Calculated properties

| compound | space group | functional | result |
|---|---|---|---|
| CrN2 | P-6m2 | r2SCAN shifted to the HSE06 gap | calculated absorption edge offset above E<sub>g</sub> 0.45 eV; photon energy hν at the 10 per micron onset of direct absorption 1.51 eV; direct optical absorption coefficient α at λ = 589 nm 28 per μm; ideal solar cell efficiency η (thickness L = 0.5 μm, direct absorption) 11.4 % |
| NiGa2O4 | R3m | r2SCAN+U shifted to the HSE06 gap | zero-frequency electronic refractive index 1.95; ε<sub>inf</sub> 3.79; refractive index at 589 nm 1.99; Δn(λ → ∞) 0.006; Δn at 589 nm 0.011; Abbe value 30 |
| CsCaTiF6 | C2/m | r2SCAN+U shifted to the HSE06 gap | zero-frequency electronic refractive index 1.46; ε<sub>inf</sub> 2.13; refractive index at 589 nm 1.48; Δn(λ → ∞) 0.018; Δn at 589 nm 0.037; Abbe value 32 |
| Ag4Au3In | Immm | r2SCAN | Ag 4d partial density of states at the Fermi level per eV per Ag atom 0.041; Au 5d partial density of states at the Fermi level per eV per Au atom 0.063; In 5s partial density of states at the Fermi level per eV per In atom 0.12; In 5p partial density of states at the Fermi level per eV per In atom 0.41 |
| hexagonal Mg<sub>5</sub>Zn<sub>4</sub> | P6<sub>3</sub>/mcm | r2SCAN | atomic volume 18.3 A^3/atom |
| monoclinic Rb2UBr2Cl4 | #12 | r2SCAN+U | Br quadrupolar coupling constant C<sub>Q</sub> (absolute value) 43.6 MHz; highest ν<sub>NQR</sub>(Br) 21.8 MHz; electric field gradient V<sub>zz</sub> at Cl 2.31 ×10²¹ V/m²; η<sub>Q</sub>(Cl) 0.07; Cl quadrupolar coupling constant C<sub>Q</sub> (absolute value) 4.56 MHz; highest ν<sub>NQR</sub>(Cl) 2.28 MHz |
| triclinic CsNp<sub>3</sub>O<sub>9</sub> | P-1 | r2SCAN+U | 5p orbital population per Cs atom (occupied states) 5.9; VBM-referenced center of mass of the occupied Cs 5p partial DOS -7.53 eV; 6d orbital population per Np atom (occupied states) 1.6; VBM-referenced center of mass of the occupied Np 6d partial DOS -3.92 eV; 5f orbital population per Np atom (occupied states) 3.6; VBM-referenced center of mass of the occupied Np 5f partial DOS -2.06 eV |
| monoclinic RbKBe<sub>2</sub>Cl<sub>6</sub> | C2/c | r2SCAN+rVV10 | ⟨q<sub>Bader</sub>⟩(Rb) 0.88 e; ⟨q<sub>Bader</sub>⟩(K) 0.88 e; ⟨q<sub>Bader</sub>⟩(Be) 1.72 e; ⟨q<sub>Bader</sub>⟩(Cl) -0.87 e |